According to DFT (r2SCAN), the (100) surface of BaZrGeO5 (C2/c) (ending in O over O and BaZrGeO) has an outer atoms move out from slab middle (O) of -0.20 Å.